Calculated properties

r2SCAN+rVV10 gives LuVBi2 (I4/mmm, #139) a calculated density of 10.20 g/cm3, a signed distance to the hull of all other phases (positive above) of 304 meV atom⁻¹, a cohesive energy per atom of 3.83 eV atom⁻¹ and a N(EF) of 0.54 per eV per atom.
r2SCAN+rVV10 predicts that Bi2Ni2S5 (C2/m, #12) has a V/N of 20.1 Å³ per atom.
DFT (r2SCAN) predicts that RhHfO2(BO3) (P-1) has a total magnetic moment per atom of 0.00 μ_B/atom.
DFT (r2SCAN) gives BaFeGaO4 (Cmc21) a B0 of 76 GPa.
DFT (r2SCAN) predicts that a (0001) slab of Ba4TiIr2O12 (R-3m, #166) has a surface formation energy of 0.30 J/m2.
DFT (r2SCAN) predicts that Ti4FeCoPd3Sn4 (P42mc) has a formation energy from the elements of -0.50 eV atom⁻¹.
r2SCAN+rVV10 predicts that InNbRuS5 (P1, #1) has a formation energy from the elements of -0.87 eV atom⁻¹.
DFT (r2SCAN) gives FeCo2Pd2Pt (Amm2) a maximum local moment m_max of 3.31 Bohr magnetons, a saturation magnetic polarisation Js of 1.16 T, an absolute DOS spin polarization at EF of 41 % and a ferromagnetic stabilization energy relative to the lowest competing magnetic order of 114 meV per magnetic atom.
DFT (r2SCAN) gives YMnSi (P4/nmm) a formation energy from the elements of -0.67 eV atom⁻¹.
r2SCAN+U predicts that Mn2IrO6 (P2_1/c, #14) has a theoretical direct gap Eg^dir of 0.38 eV.
DFT (r2SCAN) gives hcp Ru (P63/mmc) a centroid of the occupied ruthenium d states of -3.28 eV.
DFT (r2SCAN) predicts that SrNiAg (P21/m) has a V/N of 24.1 Å³ per atom.
r2SCAN+rVV10 predicts that RuSF2 (P2_1, #4) has a V/N of 14.6 Å³ per atom.
DFT (r2SCAN) predicts that Ti2NiGe2 (P2_1/m, #11) (remark: the magnetic order is undecided) has a maximum local moment m_max of 0.08 Bohr magnetons, a saturation magnetic polarisation Js of 0.02 T, an absolute DOS spin polarization at EF of 24 % and a ferromagnetic stabilization energy relative to the lowest competing magnetic order of 0.0 meV per magnetic atom.
DFT (r2SCAN) gives B2S3 (diboron trisulfide) (Cc, #9) a formation energy from the elements of -0.46 eV atom⁻¹. When B2S3 (P21/c) is measured, the formation enthalpy is -60.3 kcal/mol (298.15 K, crystalline).
hybrid DFT (HSE06) gives CaCu3HfTc3O12 (R-3, #148) a theoretical direct gap Eg^dir of 2.44 eV, a calculated density of 6.90 g/cm3 and a signed distance to the hull of all other phases (positive above) of 13 meV atom⁻¹.
DFT (r2SCAN) gives YZr3C2O2 (R-3m, #166) a modulus of rigidity of 123 GPa and a modulus of elasticity of 304 GPa.
DFT (r2SCAN) gives Ca3LaNi2Co2N4 (Cmm2, #35) a V/N of 15.3 Å³ per atom.
r2SCAN+rVV10 gives BiTa2S7 (I4/mcm, #140) a calculated density of 7.20 g/cm3, a signed distance to the hull of all other phases (positive above) of 353 meV atom⁻¹, a cohesive energy per atom of 4.60 eV atom⁻¹ and a N(EF) of 0.37 per eV per atom.
hybrid DFT (HSE06) gives Y2Cr3S12 (P-1) a formation energy from the elements of -0.99 eV atom⁻¹.
DFT (r2SCAN) predicts that ordered Ga0.5Al1.5O3 (Pc, #7) has a formation energy from the elements of -2.99 eV atom⁻¹.
DFT (r2SCAN) gives La2Pt5Bi (P-3m1) a formation energy from the elements of -0.86 eV atom⁻¹.
hybrid DFT (HSE06) predicts that K2SrSi4 (Ima2) has a theoretical Eg of 1.73 eV.
DFT (r2SCAN) gives a (201) slab of Sr2BeSi2O7 (P-42_1m, #113) a surface formation energy of 0.99 J/m2.
DFT (r2SCAN) gives Ag2InGe (P2_1/m, #11) a V/N of 20.3 Å³ per atom.
r2SCAN+U+rVV10 predicts that CrVF8 (Cmcm, #63) has a theoretical direct gap Eg^dir of 1.42 eV.
DFT (r2SCAN) predicts that KClO3 (Berthollet's salt) (P-4m2, #115) has an optical dielectric constant calculated with r2SCAN of 2.13.
DFT (r2SCAN) gives SrZnGa2S5 (Cm, #8) a formation energy from the elements of -1.24 eV atom⁻¹.
r2SCAN+U gives MnFeZr2O5N (P31m, #157) a total magnetic moment per atom of 0.00 μ_B/atom.
DFT (r2SCAN) gives Co2O(SO4) (C2/m) a formation energy from the elements of -1.27 eV atom⁻¹.
DFT (r2SCAN) gives the (10-11) surface of HfTaFe6 (P-6m2) a surface formation energy of 2.63 J/m2.
DFT (r2SCAN) predicts that Cs5Au5HgBi4 (P2/m, #10) has a V/N of 42.5 Å³ per atom.